Computed values

1. Na₂MgHf(PO₄)₂(SO₄) (Cc): PBE0 volume 13.2 Å³/atom
2. SiTe2 (I-42d): a calculation of effective masses (r2SCAN on HSE06+D3's structure, without spin-orbit coupling) holes' distance to the next band at their edge 0.40 eV